TaNiGa in Cmcm, no. 63 by r2SCAN, harmonic → 1D u_rms(Ni) at 298 K (r2SCAN) 0.07 Å
PrNiC2 in Amm2, element: Ni by r2SCAN, harmonic → 1D u_rms(Ni) at 298 K (r2SCAN) 0.067 Å